r2SCAN+rVV10 on rev-vdW-DF2 geometries run on pristine Ta(110), ordered monolayer of the carboxylic acid C12H22O2 (R-COOH → RCOO* + ½ H2, R = undec-10-enyl) (remark: this kind of calculation missed its lab check; at one density or more, a carboxylate has bent over, and binds through its carbon too) finished: packing density with the lowest energy per molecule among 3.72, 4.35 and 5.21 = 3.72 molecules/nm²
optB88-vdW on rev-vdW-DF2 geometries run on clean (110) facet of RuAl, ordered monolayer of the phosphonic acid C11H23O3P (R-PO(OH)2 → RPO3H* + ½ H2, R = undec-10-enyl) (remark: this kind of calculation missed its lab check; r2SCAN+rVV10's magnetism here may be an artefact) finished: packing density with the lower energy per molecule (3.19 vs. 3.99) = 3.19 molecules/nm²
r2SCAN+rVV10 on rev-vdW-DF2 geometries run on pristine Au(111), ordered monolayer of the carboxylic acid C13H23F3O2 (R-COOH → RCOO* + ½ H2, R = 12,12,12-trifluorododecyl) (remark: this kind of calculation missed its lab check; without the herringbone reconstruction) finished: packing density with the lowest energy per molecule among 3.43, 3.92 and 4.58 = 4.58 molecules/nm²